Calculated properties

r²SCAN+rVV10 gives the reaction [C5H9O2]* + HfCl4 → Cl* + [C5H9O2]HfCl3* at a full inhibitor layer of pivalic acid (bound by tBuCOOH → C5H9O2* + ½ H2; 3.8 per nm²) on clean Ru(0001) (surface cell area 1.57 nm²) a partial charge of the reacting Ru atom at the transition state from Bader analysis of 0.09 e, a partial charge of the reacting O atom at the transition state from Bader analysis of -1.28 e, a partial charge of the reacting Hf atom at the transition state from Bader analysis of 2.50 e and a partial charge of the reacting Cl atom at the transition state from Bader analysis of -0.65 e.